- Sr2GaMnO5F in Pmmm: PBEsol (remark: not the ground state; doubtful) DOS near EF (about ±0.2 eV) 0.091 states/eV per atom, spin polarisation in the vicinity of the Fermi level 87.29 %
- tetragonal diiron arsenide in P4/nmm: WC DOS near EF (about ±0.2 eV) 0.930 states/eV per atom, spin polarisation in the vicinity of the Fermi level -71.32 %, largest atomic spin magnetic moment 2.395 μ_B [lab value: ordered moment 1.28 μB (Cu2Sb type, for Fe, site M(I))]